Calculated properties

ωB97X-D3(BJ) predicts that gaseous AlMe(NH2)⁺ (singlet, cation of: amido(methyl)aluminium) has a ZPE correction of 1.666 eV, a lowest harmonic vibrational frequency of 47 cm^-1 and a highest ν_harm of 3654 cm^-1.

ωB97X-D3(BJ) predicts that gaseous ZrCl3(OiPr)⁻ (doublet, anion of: trichloro(isopropoxo)zirconium) has a ZPE correction of 2.752 eV.

ωB97X-D3(BJ) predicts that gaseous C4F10 (name: decafluorobutane) has a ZPE correction of 1.495 eV.

ωB97X-D3(BJ) gives gaseous HfOF2⁻ (doublet, anion of: difluorooxohafnium) a ZPE correction of 0.153 eV.

ωB97X-D3(BJ) gives gaseous InMe(OiPr)⁺ (singlet, cation of: isopropoxo(methyl)indium) a ZPE correction of 3.660 eV.

ωB97X-D3(BJ) predicts that gaseous IrF(NH2)⁻ (triplet, anion of: amidofluoroiridium) has a ZPE correction of 0.692 eV, a lowest harmonic vibrational frequency of 131 cm^-1 and a highest ν_harm of 3586 cm^-1.

ωB97X-D3(BJ) predicts that gaseous MgMe⁺ (singlet, cation of: methylmagnesium) has a ZPE correction of 0.953 eV, a lowest harmonic vibrational frequency of 566 cm^-1 and a highest ν_harm of 3194 cm^-1.

ωB97X-D3(BJ) gives gaseous SnH⁺ (singlet, cation of: tin monohydride) a ZPE correction of 0.117 eV and a harmonic vibrational frequency of 1887 cm^-1.